{"compound": "Ga3AlSb4", "space_group": "#215", "method": "DFT-r2SCAN", "GH [GPa]": 34.37, "E_VRH [GPa]": 85.29, "ΔE_mix vs. F-43m GaSb and F-43m AlSb [meV per atom]": 2.925, "νH": 0.241, "Vickers hardness predicted by an empirical model [GPa]": 5.189, "polycrystalline longitudinal elastic wave velocity vl [km s⁻¹]": 4.404}
{"compound": "Ni2CoSi6", "space_group": "#71", "system": "(100) facet, thickness t = 5.7 Å", "method": "DFT (LDA)", "electron work function [eV]": 5.06}